DFT results

Cd2Zn2S3Se (P3m1, trigonal), neutral antisite Cd on the Zn sublattice (next to 4 S), 32 atoms per supercell, pure elements as reference
functional: PET-MAD-S 1.6 (machine-learned potential)
E_form: 0.23 eV

PbCdSn2Se4 (Pmmm), neutral Cd-on-Sn antisite, 32-atom cell, from the pure elements
functional: r²SCAN+rVV10
E_form: -0.40 eV